First-principles data

DFT-PBEsol predicts that a thin film exposing the (110) face of Cu8Sb (about 11 Å thick, with Au for the outermost Cu) (remark: doubtful) has a density of states within about 0.2 eV of the Fermi level of 0.331 states/eV per atom. rSCAN predicts that LaPd4AlIn [I-4m2] has a density of states within about 0.4 eV of the Fermi level of 0.411 states/eV per atom. hybrid DFT (HSE06) gives a Hg dopant on a Zn site (HgZn) in MgLaZnIn [F-43m] (1 in 8) a calculated gap between filled and empty levels of 0.000 eV. DFT (r2SCAN) gives Ca3Mg2NbO6 [C2] a density of states within about 0.4 eV of the Fermi level of 0.395 states/eV per atom. DFT (r2SCAN) predicts that Nb2Mo3Si10 [Fmmm] has a formation energy of -0.44 eV per atom. HSE12s+SOC gives the (100) surface of Zr2PdH2 [I4/mmm] (4.7 Å film) (remark: doubtful: it includes the strain energy of another functional's geometry) a surface energy of 1.76 J/m². DFT-PBEsol predicts that the (110) surface of YAuAgAl [F-43m] (7.1 Å film) has a surface energy of 1.13 J/m². DFT (r2SCAN) gives TaNb6Mo2 [C2/m] a volume of 17.4 Å³ per atom. DFT-PBEsol gives the (110) facet of AgCu4 [I4/mmm] (7.5 Å film) a calculated band gap of 0.00 eV. r²SCAN+D3(BJ) predicts that the (110) facet of ScHfIrCu [F-43m] (6.8 Å film) has a work function of 3.86 eV. DFT-PBEsol gives the (110) facet of CsCl-type YbIr (13.9 Å film) a calculated band gap of 0.00 eV. SOGGA gives Co8P8Te5Se3 [P1] (remark: doubtful: the gap is so narrow that the bands may be inverted) an electron effective mass of 1.48 electron masses.